{"formula": "La12Y3In", "sg": "P4/mmm", "case": "neutral La vacancy (site 1 of 5), 32-atom cell, from the pure elements", "xc": "PET-OMat-S (machine-learned potential)", "defect formation energy [eV]": 1.66}
{"formula": "Y8As4P3S", "sg": "R-3m", "case": "neutral arsenic-on-phosphorus antisite (As(P)), 32-atom supercell, elemental reference states", "xc": "r²SCAN+SOC", "remark": "doubtful: it includes the strain energy of another functional's geometry", "defect formation energy [eV]": 0.14}
{"formula": "In4GaAlSb6", "sg": "P3m1", "case": "neutral missing antimony atom (V(Sb)) (site 4 of 6), 36-atom supercell, elemental reference states", "xc": "DFT-LDA", "remark": "doubtful: it includes the strain energy of another functional's geometry", "defect formation energy [eV]": 2.84}
{"formula": "KAuSe2", "sg": "P4/mbm", "case": "neutral missing gold atom (V(Au)), 32-atom supercell, elemental reference states", "xc": "LAK", "remark": "doubtful: it includes the strain energy of another functional's geometry", "defect formation energy [eV]": 1.80}
{"formula": "Hf4GePN2", "sg": "P-6m2", "case": "neutral O interstitial, 32-atom cell, from the pure elements", "xc": "DFT (r2SCAN)", "remark": "doubtful", "defect formation energy [eV]": -2.22}
{"formula": "ordered Mg0.2Hg0.8S0.2Te0.8", "sg": "Imm2", "case": "neutral sulfur-on-tellurium antisite (S(Te)) (site 1 of 4), 50-atom supercell, elemental reference states", "xc": "hybrid DFT (HSE06)", "remark": "doubtful: it includes the strain energy of another functional's geometry", "defect formation energy [eV]": 0.23}
{"formula": "Hf4ZnInN2", "sg": "P-6m2", "case": "neutral hafnium-on-zinc antisite (Hf(Zn)), 32-atom supercell, elemental reference states", "xc": "hybrid DFT (HSE06)", "remark": "doubtful: it includes the strain energy of another functional's geometry", "defect formation energy [eV]": 1.27}
{"formula": "ordered CdS0.875Se0.125", "sg": "P3m1", "case": "neutral missing sulfur atom (V(S)) (site 5 of 7), 48-atom supercell, elemental reference states", "xc": "PBEsol+D3(BJ)", "remark": "doubtful: it includes the strain energy of another functional's geometry", "defect formation energy [eV]": 4.00}
{"formula": "Ga5AlAs6", "sg": "P31m", "case": "neutral gallium-on-arsenic antisite (Ga(As)) (site 2 of 3), 36-atom supercell, elemental reference states", "xc": "DFT (PBEsol)", "defect formation energy [eV]": 2.14}
{"formula": "Sc4SiTe3", "sg": "P2/c", "case": "neutral scandium-on-tellurium antisite (Sc(Te)) (site 2 of 3), 32-atom supercell, elemental reference states", "xc": "r²SCAN+SOC", "remark": "doubtful: it includes the strain energy of another functional's geometry", "defect formation energy [eV]": 5.13}
{"formula": "Zn3In2Ge3N8", "sg": "Pm", "case": "neutral missing nitrogen atom (V(N)) (site 6 of 8), 32-atom supercell, elemental reference states", "xc": "DFT (r2SCAN)", "defect formation energy [eV]": 1.92}
{"formula": "Mg4Zn3O7", "sg": "R3", "case": "neutral missing oxygen atom (V(O)) (site 2 of 3), 28-atom supercell, elemental reference states", "xc": "optB88-vdW", "remark": "doubtful: it includes the strain energy of another functional's geometry", "defect formation energy [eV]": 5.79}